First-principles data

| compound | symmetry | case | method | computed E_g [eV] |
|---|---|---|---|---|
| ellisite (Tl₃AsS₃) | - | - | optB88-vdW | 1.1 |
| Na2LiAg2AuC6 | C2 | - | r²SCAN+D4 | 2.2 |
| monoclinic YGaAl₂N₄ | Cm, #8 | at the lattice parameters of ScGaAl₂N₄ | HSE | 3.7 |
| orthorhombic Al₂NP | Pmc2₁, #26 | under 12 GPa pressure | r²SCAN | 1.0 |